compound & space group & theory & total magnetic moment per atom [Bohr magnetons per atom] \\
\hline
hexagonal RbNi2Al9 & P6/mmm & r²SCAN & 0.00 \\
LaAuO & P4/nmm & r²SCAN & 0.00 \\
tetragonal Gd4PbSb2 & I-42d & r2SCAN+rVV10 & 4.29 \\
RbMg3Al8 & P3m1 & r²SCAN & 0.00 \\